Simulation summary

compound  space group  system  functional  remark  formation enthalpy [eV/atom]  measured
As2 Cu1 Pd1 Sr2  P-6m2  -  HSE  doubtful: it includes the strain energy of another functional's geometry  -1.03  -
Ru4Pd2Ni2Si5Ge3  Cm  -  PET-OMat-S (machine-learned potential)  -  -0.43  -
HgZn3STe3  P3m1  -  HSE  doubtful: it includes the strain energy of another functional's geometry  -0.53  -
K2HOBr  P21/m  -  PBEsol+D3  doubtful: it includes the strain energy of another functional's geometry  -1.65  -
Ga1 Os4  I4/m  -  r²SCAN  -  0.24  -
Al6 Ni2 Pt3 Rh1  I4mm  -  r²SCAN  -  -0.91  -
Ge1 Ta1 Ti1  I4/mmm  -  DFT-LDA  doubtful: it includes the strain energy of another functional's geometry  -0.50  -
Ga3 K2 Na1 Te6  C2/m  -  DFT-LDA  doubtful: it includes the strain energy of another functional's geometry  -0.45  -
LiSr2RuO6  I4/m  -  GGA-PBEsol  doubtful  -1.98  -
ordered Mg0.5Zn1.5GaPN4  P1  -  HSE  -  -0.60  -
ordered Zr0.25Ti0.75Se2  R-3m  isolated sheet, 1 layer thick  HSE06+D3(BJ)  doubtful: it includes the strain energy of another functional's geometry  -1.16  -
SrCa3Rh  P-1  -  MACE-MPA-0 (machine-learned potential)  -  -0.23  -
Al1 Ga4 In1  C2/m  -  BEEF-vdW  doubtful: it includes the strain energy of another functional's geometry  0.09  -
ordered Hf0.5Ti2.5Co2Li3  Amm2  -  GGA-PBEsol  -  -0.02  -
ordered Ba0.5Sr0.5SeO4  R-3  -  r²SCAN  -  -1.81  -
ordered Y3As0.5Sb1.5Bi  C2  -  r²SCAN  -  -1.38  -
Ir2 Si1 Sr2  C2/c  -  PET-OMat-S (machine-learned potential)  -  -0.56  -
Ge3N4  P31c  -  rMS-RPBEl  doubtful: it includes the strain energy of another functional's geometry  0.05  Ge3N4 (phase not stated): formation enthalpy -0.0935 eV/atom (298 K)
CrB-type YGe  Cmcm  -  r²SCAN+D3(BJ)  -  -1.03  -
Ca1 Ni4 Sb2  P4_2/mnm  -  rMS-RPBEl  doubtful: it includes the strain energy of another functional's geometry  -0.31  -
In2 Mg1 Sc3  P-3m1  -  DFT-LDA  doubtful: it includes the strain energy of another functional's geometry  -0.41  -
Ga1 Pd3  P6_3/mmc  -  PET-MAD-S 1.6 (machine-learned potential)  -  -0.47  -
Al2 As1 Cu1 Se2  I-4m2  -  PET-OMat-S (machine-learned potential)  -  -0.57  -
Mo2 Nb5 Ti5  C2/m  -  MACE-MPA-0 (machine-learned potential)  -  -0.02  -
B6 Mg1 Sc2  P6/mmm  -  TM  -  -0.64  -
ordered Mg0.5Zn0.5Te  Pnma  -  r²SCAN  -  -0.69  -
Li1 O2 Sb1  P2_1/m  -  vdW-DF2  -  -1.73  -
Sb1 Se3 Si1  R-3  -  rev-vdW-DF2  -  -0.33  -
Sc2Al3Si2  C2/m  -  SevenNet-0 (machine-learned potential)  -  -0.50  -
Al2 Cu1 Ti3  P2/m  -  rev-vdW-DF2  doubtful: it includes the strain energy of another functional's geometry  -0.31  -
Ag3 Ba4 Li1 Pd4 Zn4  R3m  -  PET-OMat-S (machine-learned potential)  -  -0.41  -
Ag3TeSe4  Pmn21  -  HSE  doubtful: it includes the strain energy of another functional's geometry  0.00  -